Computed values

According to DFT (PBEsol), trigonal TaTi2C3(11-20) surface (space group P-3m1, no. 164) (thickness t = 9.2 Å) has a vacuum work function of 4.03 eV. At the HSE03 level, the (10-10) surface of Ta3Nb3Pt2 (space group R32) (10.5 Å film) shows a vacuum work function of 4.03 eV. According to r2SCAN+D3(BJ)-ATM, the (010) surface of ScIn2GaN4 (space group Cm) (8.0 Å film) has a vacuum work function of 4.45 eV. According to DFT (LDA), rhombohedral Co3Ga2Al2(10-11) surface (space group R-3m, no. 166) (thickness t = 10.2 Å) (remark: doubtful) has a vacuum work function of 4.18 eV. According to EV93, trigonal BaGa2Ge2(10-11) surface (space group P-3m1, no. 164) (thickness t = 6.7 Å) (remark: doubtful) has a vacuum work function of 2.81 eV. At the SOGGA level, monoclinic InGeTe3(010) surface (space group P21/m, no. 11) (thickness t = 10.6 Å) shows a vacuum work function of 4.96 eV. At the r2SCAN+rVV10 level, the (100) surface of V4Ru4Ni5 (space group I4/m) (9.2 Å film) shows a vacuum work function of 4.36 eV. According to DFT (PBEsol), tetragonal TiNi2Al5(100) surface (space group I4/mmm, no. 139) (thickness t = 9.8 Å) has a vacuum work function of 4.52 eV. At the DFT (PBEsol) level, triclinic LaNiCu2(110) surface (space group P-1, no. 2) (thickness t = 12.1 Å) shows a vacuum work function of 3.18 eV. At the BLYP level, lacunar spinel V4GeSe8(001) surface (thickness t = 5.0 Å) shows a vacuum work function of 4.52 eV. According to vdW-DF-cx, the (100) surface of NiIn3 (space group P42/mnm) (10.1 Å film) has a vacuum work function of 3.98 eV. According to vdW-DF, triclinic BaNi3Ga2(001) surface (space group P-1, no. 2) (thickness t = 13.9 Å) has a vacuum work function of 2.49 eV. According to DFT (PBEsol), the (100) surface of TiV2N (space group P4/nmm) (7.5 Å film) has a vacuum work function of 3.62 eV. At the DFT (PBEsol) level, the (10-11) surface of AlB2-type YB2 (space group P6/mmm) (6.8 Å film) shows a vacuum work function of 3.40 eV. At the r2SCAN+SOC level, tetragonal VMo8(110) surface (space group I4/mmm, no. 139) (thickness t = 13.2 Å) shows a vacuum work function of 4.56 eV. According to DFT (r2SCAN), the (11-20) surface of Na2Nb2Se3S (space group P3m1) (3.5 Å film) has a vacuum work function of 3.93 eV. According to DFT (PBEsol), tetragonal Ti2Ni2Sn(100) surface (space group P42/mnm, no. 136) (thickness t = 13.5 Å) has a vacuum work function of 3.91 eV. According to DFT (PBEsol), triclinic V2Se3(110) surface (space group P-1, no. 2) (thickness t = 8.0 Å) (remark: not the ground state) has a vacuum work function of 4.76 eV. At the r2SCAN+D3(BJ) level, the (001) surface of ScNbB3 (space group Cmcm) (9.3 Å film) shows a vacuum work function of 3.79 eV. According to DFT (r2SCAN), trigonal Sc3Pd2Ni(10-10) surface (space group P-3m1, no. 164) (thickness t = 3.9 Å) has a vacuum work function of 2.87 eV. According to r2SCAN+D3(BJ), the (110) surface of ScAg2Zn (space group P4mm) (7.0 Å film) has a vacuum work function of 3.83 eV. At the DFT (r2SCAN) level, cubic Ba2P(001) surface (space group Fd-3m, no. 227) (thickness t = 9.8 Å) shows a vacuum work function of 2.25 eV. At the DFT (PBEsol) level, tetragonal HfGeTe(100) surface (space group P4/nmm, no. 129) (thickness t = 7.7 Å) shows a vacuum work function of 4.40 eV. According to HSEsol, monoclinic V3Se4(010) surface (space group C2/m, no. 12) (thickness t = 8.3 Å) (remark: not the ground state; doubtful) has a vacuum work function of 4.99 eV. At the mBEEF level, the (110) surface of MgHf2Ir3 (space group P4/mmm) (8.9 Å film) shows a vacuum work function of 4.53 eV. At the DFT (r2SCAN) level, a (11-20) surface slab of Ni2CuIn2 (thickness: approx. 8 Å, indexing: ordered cell) shows a vacuum work function of 4.45 eV. At the r2SCAN+SOC level, the (110) surface of CaZn3Ge2 (space group C2/m) (7.8 Å film) shows a vacuum work function of 3.22 eV. At the HSE12 level, monoclinic Sn5BiSe6(010) surface (space group C2/m, no. 12) (thickness t = 12.4 Å) shows a vacuum work function of 3.60 eV. According to r2SCAN+D3(BJ), a two-dimensional (2D) nanosheet of monoclinic Mo2ReS5Te (space group Cm, no. 8) (1L) (remark: doubtful) has a vacuum work function of 4.76 eV. At the DFT (PBEsol) level, hexagonal MoPd5(10-10) surface (space group P-62m, no. 189) (thickness t = 12.4 Å) shows a vacuum work function of 4.91 eV. At the DFT (r2SCAN) level, the (010) surface of TiV4Cr (space group C2/m) (8.3 Å film) shows a vacuum work function of 4.59 eV. According to DFT (PBEsol), tetragonal Ni2Cu(001) surface (space group I41/amd, no. 141) (thickness t = 20.9 Å) has a vacuum work function of 4.99 eV.